Computed values

Task: estimate the DFT (r2SCAN) result for Cs<sub>2</sub>AuH<sub>2</sub>I in P4/mmm, tetragonal (carriers: electrons, per-atom: 0.1).
Answer: SC transition temperature (r2SCAN, electron-doped, 0.1 e⁻/atom) 0.0 K, superconducting T<sub>c</sub> from an anisotropic r2SCAN calculation with 0.1 extra electrons/atom 0.0 K, r2SCAN electron-phonon coupling constant λ at a doping of 0.1 electrons per atom 0.23 and r2SCAN logarithmically averaged phonon energy ħω_log with 0.1 added electrons per atom 5.7 meV

Q: What does DFT (r2SCAN) give for AsP in Pnma, orthorhombic (carriers: electrons, per-atom: 0.1)?
A: The SC transition temperature (r2SCAN, electron-doped, 0.1 e⁻/atom) is 4.6 K, the superconducting T<sub>c</sub> from an anisotropic r2SCAN calculation with 0.1 extra electrons/atom is 4.6 K, the r2SCAN electron-phonon coupling constant λ at a doping of 0.1 electrons per atom is 0.64 and the r2SCAN logarithmically averaged phonon energy ħω_log with 0.1 added electrons per atom is 16.2 meV.

Task: estimate the DFT (r2SCAN) result for Y2S3 in Pbcn (carriers: electrons, per-atom: 0.1).
Answer: SC transition temperature (r2SCAN, electron-doped, 0.1 e⁻/atom) 0.7 K, superconducting T<sub>c</sub> from an anisotropic r2SCAN calculation with 0.1 extra electrons/atom 0.9 K, r2SCAN electron-phonon coupling constant λ at a doping of 0.1 electrons per atom 0.41 and r2SCAN logarithmically averaged phonon energy ħω_log with 0.1 added electrons per atom 14.9 meV